Computed values

am-InGaZnO$_{4}$, Ga atom (neighbours O at 1.81, 1.83, 1.89 and 1.89 Å; nearest metal In at 2.98 Å; 2.45 Å from the defect) at an O vacancy (charge +2; the missing O was bonded to 2 In and 1 Zn; nearest metals In at 2.2 Å, Ga at 2.4 Å, Zn at 2.7 Å, Ga at 3.0 Å and In at 3.0 Å) by HSE06 on r2SCAN geometries (remark: such values missed their lab check; a learned potential made the glass) -> C_Q (e²qQ/h) of ⁷¹Ga -23.7 MHz, quadrupolar asymmetry parameter η$_{Q}$ 0.38